Task: estimate the r²SCAN+U result for TaVO4 (P2/c, No. 13).
Answer: energy above the convex hull 0.0 meV atom⁻¹, density 7.48 g/cc and ΔE_f with SOC -2.954 eV per atom

Q: What does r²SCAN+U and HSE06 give for Ni2PdTiO6 (R3, No. 146)?
A: The elastic stiffness constant C11 is 336 GPa, the elastic stiffness constant C12 is 153 GPa, the elastic stiffness constant C13 is 158 GPa, the elastic stiffness constant C33 is 296 GPa, the elastic stiffness constant C44 is 106 GPa and the elastic stiffness constant C14 is -5.0 GPa.

Q: What does r²SCAN + SOC give for positive charge carriers (holes) in HfS2 (P21/m, No. 11)?
A: The maximum PF/τ at 300 K with a Seebeck coefficient of at least 100 μV/K in magnitude is 10 ×10¹⁰ W/(m K² s).

Task: estimate the r²SCAN + SOC result for n-type conduction in NaCl-type DyAs (remark: The undoped crystal's own electrons and holes change the coefficient by 10 μV/K or more up to 10²⁰ per cm³ at 300 K, up to 10²¹ at 600 K and up to 10²¹ at 900 K, and the second set's often at heavier doping and lower temperature too. Those values hang on the overlap, and on giving electrons and holes the same relaxation time. r2SCAN can close a real gap. In the DFT code and without spin-orbit coupling, HSE06 gives these bands no gap).
Answer: Seebeck coefficient α for a doping density of 1e+18/cm³ at 300 K -7 μV/K, Seebeck coefficient α for a doping density of 1e+19/cm³ at 300 K -7 μV/K, Seebeck coefficient α for a doping density of 1e+20/cm³ at 300 K -9 μV/K and Seebeck coefficient α for a doping density of 1e+21/cm³ at 300 K -12 μV/K

Task: estimate the r2SCAN result for Cu2ZnSiTeSe3 (Cm, No. 8) (remark: signs depend on the cell's orientation).
Answer: piezoelectric charge coefficient d11 0.1 pC/N, piezoelectric charge coefficient d12 0.2 pC/N, piezoelectric charge coefficient d13 -0.6 pC/N, piezoelectric charge coefficient d15 -0.3 pC/N, piezoelectric charge coefficient d24 0.7 pC/N and piezoelectric charge coefficient d26 -0.4 pC/N

Task: estimate the r2SCAN result for Al2GeSe (I-42d, No. 122).
Answer: hole Fröhlich coupling constant 0.41 and electron Fröhlich coupling constant 0.33

Q: What does r2SCAN give for Hf3Cu4Si2 (P-62m, No. 189)?
A: The electron-phonon interaction constant λ_el-ph is 0.27, the partial λ of the lowest three phonon branches relative to λ_tot is 20 %, the superconducting transition temperature is 0.00 K, the T_c (anisotropic) is 0.00 K, the Sommerfeld constant γ including the electron-phonon factor (1 + λ) is 10 mJ/(K² mol of formula units) and the N(E_F) for both spins is 0.37 per eV per atom.

Task: estimate the HSE06 + SOC result for SnS (P-1, No. 2).
Answer: undoped thermopower at 600 K with ∇T along the direction of best electrical conduction -809 μV/K, undoped thermopower at 900 K with ∇T along the direction of best electrical conduction -599 μV/K, thermopower S at 600 K (undoped, direction of second-highest electrical conductivity) 645 μV/K, thermopower S at 900 K (undoped, direction of second-highest electrical conductivity) 427 μV/K, intrinsic Seebeck coefficient along the least conductive principal axis at 600 K 246 μV/K and intrinsic Seebeck coefficient along the least conductive principal axis at 900 K 98 μV/K

Task: estimate the r2SCAN result for CsCuO2 (Cmcm, No. 63) (absolute temperature 300 K).
Answer: lattice thermal conductivity along the a axis 1.1 W/m-K, κ_L along b 1.1 W/m-K and c-axis phonon thermal conductivity k_ph 12 W/m-K

Q: What does r²SCAN+U+rVV10 give for LiVCl4 (P-1)?
A: The heat capacity per unit mass at constant volume and 298 K is 0.681 J g⁻¹ K⁻¹.

Task: estimate the r²SCAN and HSE06 result for Sr5V3O13 (P63/m, No. 176).
Answer: electronic contribution to the dielectric constant 3.13, lattice contribution to the permittivity ε_latt 6.64, n 1.77, n_max − n_min 0.022, optical reflectivity at photon energies below E_g 0.077 and electronic contribution to the polarizability 32.3 Å³ per formula unit

Task: estimate the r2SCAN result for KNbF6 (P42/mcm, No. 132) (remark: has imaginary modes).
Answer: ε(0) 8

Q: What does r²SCAN + SOC give for electrons in Cs3(NH3)4F3 (I-43d)?
A: The Seebeck coefficient α for a doping density of 1e+18/cm³ at 300 K is -389 μV/K, the Seebeck coefficient α for a doping density of 1e+19/cm³ at 300 K is -199 μV/K and the Seebeck coefficient α for a doping density of 1e+20/cm³ at 300 K is -61 μV/K.

Q: What does r²SCAN+rVV10 give for Mo2SeS3 (P-6m2) (at 300 K)?
A: The lattice thermal conductivity along the a axis within a single 100 nm grain is 34 W/m-K, the κ_L ∥ b (within one 100 nm grain) is 34 W/m-K and the grain-interior phonon thermal conductivity parallel to c at 100 nm grain size is 0.42 W/m-K.

Task: estimate the HSE06 + SOC result for electrons in BaYCuTeSe2 (Cmcm).
Answer: Seebeck coefficient α for a doping density of 1e+18/cm³ at 600 K -522 μV/K, Seebeck coefficient α for a doping density of 1e+19/cm³ at 600 K -326 μV/K and Seebeck coefficient α for a doping density of 1e+20/cm³ at 600 K -145 μV/K

Q: What does r2SCAN give for Sr2PtSnO6 (P21/c, No. 14)?
A: The per-axis rms displacement of Sr atoms from equilibrium at 0 K is 0.040 Å, the per-axis rms displacement of Pt atoms from equilibrium at 0 K is 0.024 Å, the per-axis rms displacement of Sn atoms from equilibrium at 0 K is 0.029 Å and the per-axis rms displacement of O atoms from equilibrium at 0 K is 0.059 Å.

Q: What does r²SCAN+rVV10 and r²SCAN give for BiSb3S6 (P21/m, No. 11)?
A: The centre of the most intense infrared absorption band is 102 cm^-1, the I_IR of the strongest band is 3137 km/mol, the summed IR intensity ΣI_IR is 8525 km/mol and the wavenumber of the highest-lying longitudinal polar phonon is 348 cm^-1.

Task: estimate the r²SCAN+U result for Ca2CrNbO6 (P21/c, No. 14) (absolute temperature 600 K).
Answer: frequency below which phonons contribute 50% of κ_L 83 cm^-1 and frequency below which phonons contribute 90% of κ_L 278 cm^-1

Q: What does r²SCAN and HSE06 give for GdYO3 (Pnma) (remark: has imaginary modes)?
A: The electronic contribution to the dielectric constant is 3.94, the n is 1.98, the n_max − n_min is 0.051, the optical reflectivity at photon energies below E_g is 0.109, the electronic contribution to the polarizability is 8.62 Å³ per formula unit and the wavenumber of the highest-lying longitudinal polar phonon is 662 cm^-1.

Task: estimate the r2SCAN result for CaCu4P2 (P42/mnm).
Answer: ω_p (E ∥ a) 2.5 eV and plasma frequency ω_p along c 4.0 eV

Task: estimate the HSE06 + SOC result for n-type conduction in Lu2(CN2)3 (R-3c, No. 167).
Answer: Seebeck coefficient α for a doping density of 1e+18/cm³ at 300 K -707 μV/K, Seebeck coefficient α for a doping density of 1e+19/cm³ at 300 K -509 μV/K, Seebeck coefficient α for a doping density of 1e+20/cm³ at 300 K -312 μV/K and Seebeck coefficient α for a doping density of 1e+21/cm³ at 300 K -129 μV/K

Task: estimate the HSE06 + SOC result for HfNiSi (Pnma, No. 62).
Answer: undoped thermopower at 300 K with ∇T along a 21 μV/K, undoped thermopower at 600 K with ∇T along a 33 μV/K, undoped thermopower at 900 K with ∇T along a 21 μV/K, intrinsic b-axis thermopower at 300 K -40 μV/K, intrinsic b-axis thermopower at 600 K -40 μV/K and intrinsic b-axis thermopower at 900 K -29 μV/K

Task: estimate the r²SCAN + SOC result for electrons in Bi3CuS5 (C2/m) (remark: The undoped crystal's own electrons and holes change the coefficient by 10 μV/K or more up to 10¹⁹ per cm³ at 300 K, up to 10²⁰ at 600 K and up to 10²⁰ at 900 K, and the second set's often at heavier doping and lower temperature too. Those values hang on the gap, and on giving electrons and holes the same relaxation time. r2SCAN usually makes a gap too narrow. HSE06 gives these bands a gap of 0.38 eV).
Answer: maximum PF/τ at 900 K with a Seebeck coefficient of at least 100 μV/K in magnitude 9.1 ×10¹⁰ W/(m K² s)

Task: estimate the r²SCAN+rVV10 result for Ba2P2S6 (P21/c, No. 14) (absolute temperature 300 K).
Answer: frequency below which phonons contribute 50% of κ_L 28 cm^-1 and frequency below which phonons contribute 90% of κ_L 66 cm^-1